DFT results

With rev-vdW-DF2, we obtain for Ta(NH)I* dissociation to TaNI* + H* over ε-TaN(10-11) with N termination a d_TS(N-H), breaking bond of 1.30 Å, a magnitude of the imaginary frequency at the transition state in the rigid-slab approximation of 1263 1/cm, a net charge on the adsorbate at the saddle point (Bader partitioning) of 0.06 e and an E_ZPE(TS) − E_ZPE(IS) of -0.15 eV.

Calculations on the reaction Ti(NH)Cl2* → TiNCl2* + H* on N/Ti-terminated TiN(100) with rev-vdW-DF2 yield a d_TS(N-H), breaking bond of 1.36 Å, a magnitude of the imaginary frequency at the transition state in the rigid-slab approximation of 1421 1/cm, a net charge on the adsorbate at the saddle point (Bader partitioning) of -0.46 e and an E_ZPE(TS) − E_ZPE(IS) of -0.10 eV.